defect complex of an oxygen vacancy and an added nitrogen atom near the a-Al2O3/a-InGaZn4O7 heterointerface, d_int = 6.4 Å (in a-InGaZn4O7, from interface #1) / TASK (remark: one site in one model; shallow levels aren't counted; includes a wider rearrangement of the stack) / stable charge with the Fermi level at the VBM of amorphous InGaZn4O7: 3 e / stable charge with the Fermi level at the CBM of amorphous InGaZn4O7: -1 e
β-Ga2O3 (010), clean surface, reaction Ga(acnac)* + Hacnac(g) → Ga(acnac)2* + H* (on O) (acnac = 4-iminopent-2-en-2-olate) at a top Ga atom (originally bonded to 3 O), lateral cell area of 1.37 nm² / ωB97M-V//r²SCAN+rVV10 (remark: not checked against measurements; the surface is metastable, as it has a lower form) / reaction energy of the ligand's uptake: -2.72 eV
gas-phase dissociation InH2(NHtBu)⁻ → InH2 + NHtBu⁻ / ωB97M-V//ωB97X-D3(BJ) (remark: not checked against measurements) / dissociation energy at 0 K: 2.68 eV
wurtzite ZnO with Na on 4.17% of the cation sites and Ga on 4.17% of the cation sites, stress-free, one quasi-random Zn44Na2Ga2O48 cell, single domain / DFT-LDA (remark: the same calculation in r2SCAN+rVV10 missed its lab check) / piezoelectric constant d33: 12.0 pm/V / piezoelectric constant d31: -6.0 pm/V / piezoelectric constant d15: -13.8 pm/V / piezoelectric constant d33,f of a clamped film (along c): 5.75 pm/V
ZrSi2 (Cmcm), Zr-Si divacancy / PBEsol + transition-state theory with r²SCAN vibrations (remark: the same calculation in r2SCAN missed its lab check on diffusion in compounds; a lower path may exist) / log10 of the defect's own diffusion coefficient in cm²/s at 300 °C (along a): -20.6
amorphous InGaZnO4 with a low mass density of 5.24 g cm⁻³, Zn atom (neighbours O at 1.95, 1.99 and 2.03 Å; H at 1.65 Å; nearest metal Ga at 2.74 Å; 1.65 Å from the defect) at an O vacancy holding one H (charge -1; as H on metal; the missing O was bonded to 2 Ga and 1 Zn; nearest metals Ga at 1.4 Å, Ga at 1.4 Å, Zn at 1.9 Å, Ga at 3.8 Å and In at 3.8 Å) / LAK on r²SCAN geometries (remark: such values missed their lab check; a learned potential made the glass; metals trap two of the electrons, and in HSE06 such forms are almost never as stable as charge +1) / quadrupole coupling C_Q of ⁶⁷Zn: 16.1 MHz / field-gradient asymmetry η: 0.83
TiAl3 (No. 139), titanium on the aluminum site (Ti_Al), Al3Ti-type (D0_22) structure, site symmetry -4m2, multiplicity 4 / PBEsol + dilute-defect thermodynamics with r²SCAN vibrations (remark: not checked against measurements) / log10 of the equilibrium concentration per lattice site at 400 °C (stoichiometric crystal): -12.4 / log10 of the equilibrium concentration per lattice site at 400 °C (0.2 at.% excess Al): -19.0 / log10 of the equilibrium concentration per lattice site at 400 °C (0.2 at.% excess Ti): -5.8
AlCl3 on GaN(0001) covered by F at three-quarters of a monolayer, counted per top Ga atom, coverage 0.95 per nm², reacted: split into AlCl2 (on F and Ga) and Cl (on Ga), 1 Al-Cl bond opened / HSE06-D3//r²SCAN+rVV10 (remark: not checked against measurements; the slab has an unscreened polarization field; counts from the monomer, though the vapour can be largely dimers; other products may be lower) / reactive adsorption energy from the gas (negative if exothermic): -4.06 eV
reaction Al(Me-amd)* → Al* + Me-amd* on Al/Co-terminated CoAl(110), Me-amd: N,N'-dimethylacetamidinate / RPBE//rev-vdW-DF2 (remark: a much lower path may exist; DFT didn't follow the whole path) / activation barrier from the adsorbed reactant: 2.04 eV
gas-phase ion-pair formation e⁻ + Fe(CO)3(OH2) → Fe(CO)2(OH2)⁻ (as loosely held pieces) + CO⁺ + e⁻ / PBE0-D3(BJ)//ωB97X-D3(BJ) (remark: not checked against measurements; a ground state's spin is unsure) / thermochemical threshold energy at 0 K: 14.80 eV
a shorted capacitor of tetragonal (P4mm) BaTiO3 (001) between TiC(001) electrodes, 16 cation planes thick, ending in TiO2 below and BaO above, rock-salt TiC strained to fit the film, abrupt single-domain model, polarized toward the top interface / PBEsol on r²SCAN+rVV10 geometries (remark: not checked against measurements; the electrode is strained by up to 8.2%; a band edge may be pinned at the Fermi level) / out-of-plane electric field in the film (negative if it opposes the polarization): -1.4 MV/cm
bare (001) face of TiSi2 in the C54 structure (Strukturbericht notation), reaction Hf(NMe2)4 → C8H23HfN4* + H* (by C-H scission; Hf(NMe2)4 = tetrakis(dimethylamido)hafnium) at a full inhibitor layer of pyridine (bound by pyridine → C5H4N* + H*; 3.8 per nm²), 10 Pa gas pressure, 1.57 nm² cell / transition-state theory on optB88-vdW//r²SCAN+rVV10 (remark: not checked against measurements; the slab has a lower form; with estimated vibrations) / Arrhenius activation energy of the reaction from the adsorbed state (250 °C): 2.35 eV / log10 of the rate constant of the reaction from the adsorbed state in s⁻¹ (250 °C): -14.5 / log10 of the reverse rate constant in s⁻¹ (250 °C): 2.8 / log10 of the reaction probability per collision (250 °C): -25.8